Ca9Rb2Se9 (space group P4/nmm) was studied in r²SCAN, where its formation energy from the elements equals -2.06 eV atom⁻¹. Cr3FeS6 (space group R-3) was studied in GGA-PBE, where its largest local moment equals 2.37 μB, its magnetisation μ0M equals 0.15 T and its E(lowest non-FM order) − E(FM) equals -51 meV per magnetic atom. Within GGA-PBE, UBaSb3 (space group I4/mmm) is found to have a largest local moment of 2.06 μB, a magnetisation μ0M of 0.00 T, an absolute DOS spin polarization at EF of 0.0 % and an E(lowest non-FM order) − E(FM) of -36 meV per magnetic atom. Within GGA-PBE, cubic perovskite MoBaO3 is found to have a magnetization M of 0.00 Bohr magnetons per atom.